First-principles data

[rev-vdW-DF2] the reaction MoF6(g) + 4 SiH3N(CH3)2(g) → MoSi2(s) + 2 SiHF3(g) + 4 HN(CH3)2(g) + 3 H2(g) (remark: this method missed its lab check, putting depositions too far uphill): reaction energy without zero-point or thermal corrections = -7.11 eV, reaction free energy at 200 °C with each gas at 1 bar = -9.11 eV, reaction free energy at 300 °C with each gas at 1 bar = -9.56 eV, reaction free energy at 400 °C with each gas at 1 bar = -10.00 eV
[optB88-vdW//rev-vdW-DF2] reaction Ti(N(CH3)2)3Cp(g) + 2 SiH4(g) → TiSi2(s) + C2H4(g) + 3 HCN(g) + 6 CH4(g) (remark: this method missed its lab check, putting depositions too far uphill): reaction energy without zero-point or thermal corrections = 0.87 eV, reaction free energy at 200 °C with each gas at 1 bar = -4.09 eV, reaction free energy at 300 °C with each gas at 1 bar = -5.10 eV, reaction free energy at 400 °C with each gas at 1 bar = -6.10 eV
[RPBE//rev-vdW-DF2] the reaction IrF6(g) + Zn(C2H5)2(g) → Ir(s) + Zn(g) + 2 C2H2(g) + 6 HF(g) (remark: this method missed its lab check, putting depositions too far uphill): reaction energy without zero-point or thermal corrections = 0.07 eV, reaction free energy at 200 °C with each gas at 1 bar = -4.90 eV, reaction free energy at 300 °C with each gas at 1 bar = -5.86 eV, reaction free energy at 400 °C with each gas at 1 bar = -6.82 eV
[optB88-vdW//rev-vdW-DF2] reaction Ni(acac)2(g) + CH3CH(CH3)OH(g) → Ni(s) + 2 Hacac(g) + CH3C(CH3)O(g), Hacac: acetylacetone (enol), acac: acetylacetonate (remark: this method missed its lab check, putting depositions too far uphill): reaction energy without zero-point or thermal corrections = 0.36 eV, reaction free energy at 200 °C with each gas at 1 bar = -0.75 eV, reaction free energy at 300 °C with each gas at 1 bar = -0.95 eV, reaction free energy at 400 °C with each gas at 1 bar = -1.14 eV
[r2SCAN+rVV10//rev-vdW-DF2] reaction 2 Ni(acac)2(g) + 7 AlI3(g) + 13/2 H2(g) → Ni2Al3(s) + 4 Al(acac)I2(g) + 13 HI(g), acac: acetylacetonate (remark: this method missed its lab check, putting depositions too far uphill): reaction energy without zero-point or thermal corrections = -0.63 eV, reaction free energy at 200 °C with each gas at 1 bar = -1.72 eV, reaction free energy at 300 °C with each gas at 1 bar = -1.90 eV, reaction free energy at 400 °C with each gas at 1 bar = -2.09 eV
[rev-vdW-DF2] the reaction Hf(CH3O)(MeCp)2(CH3)(g) + 2 SiH2I2(g) → HfSi(s) + 2 cyclo[C(CH2)CHCHCHCH](g) + SiI4(g) + HCHO(g) + 3 H2(g) + CH4(g) (remark: this method missed its lab check, putting depositions too far uphill): reaction energy without zero-point or thermal corrections = 4.91 eV, reaction free energy at 200 °C with each gas at 1 bar = 1.38 eV, reaction free energy at 300 °C with each gas at 1 bar = 0.75 eV, reaction free energy at 400 °C with each gas at 1 bar = 0.13 eV
[RPBE//rev-vdW-DF2] reaction Pt(CH3)2(cod)(g) + 10 O2(g) → Pt(s) + 10 CO2(g) + 9 H2(g), cod: 1,5-cyclooctadiene (remark: this method missed its lab check, putting depositions too far uphill): reaction energy without zero-point or thermal corrections = -38.28 eV, reaction free energy at 200 °C with each gas at 1 bar = -44.10 eV, reaction free energy at 300 °C with each gas at 1 bar = -45.03 eV, reaction free energy at 400 °C with each gas at 1 bar = -45.98 eV
[rev-vdW-DF2] the reaction Cu(hfac)(cod)(g) + 11/4 O2(g) → Cu(s) + cod(g) + 5/4 CF4(g) + 15/4 CO2(g) + HF(g), cod: 1,5-cyclooctadiene, hfac: hexafluoroacetylacetonate (remark: this method missed its lab check, putting depositions too far uphill): reaction energy without zero-point or thermal corrections = -12.53 eV, reaction free energy at 200 °C with each gas at 1 bar = -14.83 eV, reaction free energy at 300 °C with each gas at 1 bar = -15.29 eV, reaction free energy at 400 °C with each gas at 1 bar = -15.75 eV
[RPBE//rev-vdW-DF2] reaction Ru(PhEt)(chd)(g) + 5/2 (CH3)3CNH2(g) → Ru(s) + 43/4 C2H4(g) + 5/2 HCN(g), PhEt: ethylbenzene, chd: 1,3-cyclohexadiene (remark: this method missed its lab check, putting depositions too far uphill): reaction energy without zero-point or thermal corrections = 8.89 eV, reaction free energy at 200 °C with each gas at 1 bar = 0.01 eV, reaction free energy at 300 °C with each gas at 1 bar = -1.63 eV, reaction free energy at 400 °C with each gas at 1 bar = -3.25 eV
[r2SCAN+rVV10//rev-vdW-DF2] reaction Cu(hfac)2(g) + 3 Al(C2H5)3(g) → CuAl(s) + 2 Al(C2H5)2(hfac)(g) + 5 C2H4(g) + 5/2 H2(g), hfac: hexafluoroacetylacetonate (remark: this method missed its lab check, putting depositions too far uphill): reaction energy without zero-point or thermal corrections = -0.50 eV, reaction free energy at 200 °C with each gas at 1 bar = -4.32 eV, reaction free energy at 300 °C with each gas at 1 bar = -4.99 eV, reaction free energy at 400 °C with each gas at 1 bar = -5.64 eV
[optB88-vdW//rev-vdW-DF2] the reaction ZrCpCl3(g) + 2 [AlCl3]2(g) + 13/2 H2(g) → ZrAl3(s) + AlCl3(g) + CpH(g) + 12 HCl(g) (remark: this method missed its lab check, putting depositions too far uphill): reaction energy without zero-point or thermal corrections = 16.30 eV, reaction free energy at 200 °C with each gas at 1 bar = 13.05 eV, reaction free energy at 300 °C with each gas at 1 bar = 12.38 eV, reaction free energy at 400 °C with each gas at 1 bar = 11.73 eV
[rev-vdW-DF2] the reaction Sc(acac)3(g) + 11/2 Si2Cl6(g) + 1/2 H2(g) → ScSi(s) + 10 SiCl2(g) + 9/2 C2H2(g) + 6 CO(g) + 13 HCl(g), acac: acetylacetonate (remark: this method missed its lab check, putting depositions too far uphill): reaction energy without zero-point or thermal corrections = 48.88 eV, reaction free energy at 200 °C with each gas at 1 bar = 26.28 eV, reaction free energy at 300 °C with each gas at 1 bar = 22.15 eV, reaction free energy at 400 °C with each gas at 1 bar = 18.04 eV
[rev-vdW-DF2] the reaction NiCp(NO)(g) + 5/2 SiH2I2(g) → NiSi(s) + cyclo[CH(SiI3)CHCHCHCH](g) + 1/2 SiI2(g) + 1/2 I2(g) + NH3(g) + H2O(g) (remark: this method missed its lab check, putting depositions too far uphill): reaction energy without zero-point or thermal corrections = -3.29 eV, reaction free energy at 200 °C with each gas at 1 bar = -3.14 eV, reaction free energy at 300 °C with each gas at 1 bar = -3.18 eV, reaction free energy at 400 °C with each gas at 1 bar = -3.23 eV
[rev-vdW-DF2] WBr5 + Zn(C2H5)2 reaction WBr5(g) + 5 Zn(C2H5)2(g) → W(s) + 5 Zn(C2H5)Br(g) + 5 C2H4(g) + 5/2 H2(g) (remark: this method missed its lab check, putting depositions too far uphill): reaction energy without zero-point or thermal corrections = -0.43 eV, reaction free energy at 200 °C with each gas at 1 bar = -5.38 eV, reaction free energy at 300 °C with each gas at 1 bar = -6.26 eV, reaction free energy at 400 °C with each gas at 1 bar = -7.13 eV
[r2SCAN+rVV10//rev-vdW-DF2] reaction Ni(dmap)2(g) + 4 SiH3Cl(g) → NiSi2(s) + Hdmap(g) + CH3N(CH3)CH2C(CH3)O(g) + 2 SiH2Cl2(g) + 4 H2(g), Hdmap: 1-dimethylamino-2-propanol, dmap: 1-dimethylamino-2-propoxide (remark: this method missed its lab check, putting depositions too far uphill): reaction energy without zero-point or thermal corrections = -1.23 eV, reaction free energy at 200 °C with each gas at 1 bar = -3.46 eV, reaction free energy at 300 °C with each gas at 1 bar = -3.88 eV, reaction free energy at 400 °C with each gas at 1 bar = -4.30 eV
[rev-vdW-DF2] reaction CoCp(CO)2(g) + 6 H2O2(g) → Co(s) + 7 CO2(g) + 17/2 H2(g) (remark: this method missed its lab check, putting depositions too far uphill): reaction energy without zero-point or thermal corrections = -16.51 eV, reaction free energy at 200 °C with each gas at 1 bar = -22.65 eV, reaction free energy at 300 °C with each gas at 1 bar = -23.60 eV, reaction free energy at 400 °C with each gas at 1 bar = -24.57 eV
[optB88-vdW//rev-vdW-DF2] the reaction MoOCl4(g) + 4/3 Al(CH3)3(g) → Mo(s) + 4/3 AlCl3(g) + CO(g) + 3/2 H2(g) + 3 CH3(g) (remark: this method missed its lab check, putting depositions too far uphill): reaction energy without zero-point or thermal corrections = 4.21 eV, reaction free energy at 200 °C with each gas at 1 bar = 0.87 eV, reaction free energy at 300 °C with each gas at 1 bar = 0.29 eV, reaction free energy at 400 °C with each gas at 1 bar = -0.29 eV
[r2SCAN+rVV10//rev-vdW-DF2] reaction Co(iPr-amd)2(g) + 4 SiH2Cl2(g) → CoSi2(s) + 2 SiHCl3(g) + 4 CH3CCH(g) + 2 CH3CN(g) + 8 H2(g) + N2(g) + 2 HCl(g), iPr-amd: N,N'-diisopropylacetamidinate (remark: this method missed its lab check, putting depositions too far uphill): reaction energy without zero-point or thermal corrections = 14.27 eV, reaction free energy at 200 °C with each gas at 1 bar = 2.67 eV, reaction free energy at 300 °C with each gas at 1 bar = 0.68 eV, reaction free energy at 400 °C with each gas at 1 bar = -1.33 eV
[optB88-vdW//rev-vdW-DF2] reaction 4 TiCpCl3(g) + SiHCl3(g) + H2(g) → TiSi(s) + 3 TiCl4(g) + 10 C2H2(g) + 3 HCl(g) (remark: this method missed its lab check, putting depositions too far uphill): reaction energy without zero-point or thermal corrections = 26.42 eV, reaction free energy at 200 °C with each gas at 1 bar = 17.57 eV, reaction free energy at 300 °C with each gas at 1 bar = 15.94 eV, reaction free energy at 400 °C with each gas at 1 bar = 14.31 eV
[RPBE//rev-vdW-DF2] reaction Rh(MeCp)(chd)(g) + 5/4 chd(g) → Rh(s) + 13/4 C6H6(g) + 11/4 H2(g), chd: 1,3-cyclohexadiene (remark: this method missed its lab check, putting depositions too far uphill): reaction energy without zero-point or thermal corrections = -0.92 eV, reaction free energy at 200 °C with each gas at 1 bar = -3.71 eV, reaction free energy at 300 °C with each gas at 1 bar = -4.17 eV, reaction free energy at 400 °C with each gas at 1 bar = -4.64 eV
[RPBE//rev-vdW-DF2] reaction Zr(CH3O)(MeCp)2(CH3)(g) + 2 SiH3CH3(g) → ZrSi2(s) + MeCpH(g) + cyclo[C(CH2)CHCHCHCH](g) + 3/2 C2H4(g) + HCHO(g) + 5 H2(g), MeCpH: 1-methylcyclopentadiene (remark: this method missed its lab check, putting depositions too far uphill): reaction energy without zero-point or thermal corrections = 5.48 eV, reaction free energy at 200 °C with each gas at 1 bar = 0.84 eV, reaction free energy at 300 °C with each gas at 1 bar = 0.03 eV, reaction free energy at 400 °C with each gas at 1 bar = -0.79 eV
[rev-vdW-DF2] reaction Ni(EtCp)2(g) + Al(CH3)3(g) + 1/2 H2(g) → NiAl(s) + 2 cyclo[C(CHCH3)CHCHCHCH](g) + 3 CH4(g) (remark: this method missed its lab check, putting depositions too far uphill): reaction energy without zero-point or thermal corrections = -1.89 eV, reaction free energy at 200 °C with each gas at 1 bar = -3.33 eV, reaction free energy at 300 °C with each gas at 1 bar = -3.62 eV, reaction free energy at 400 °C with each gas at 1 bar = -3.90 eV
[optB88-vdW//rev-vdW-DF2] reaction 3 HfCl4(g) + 4 NH3(g) → Hf3N4(s) + 12 HCl(g) (remark: this method missed its lab check, putting depositions too far uphill): reaction energy without zero-point or thermal corrections = 8.36 eV, reaction free energy at 200 °C with each gas at 1 bar = 4.73 eV, reaction free energy at 300 °C with each gas at 1 bar = 4.21 eV, reaction free energy at 400 °C with each gas at 1 bar = 3.68 eV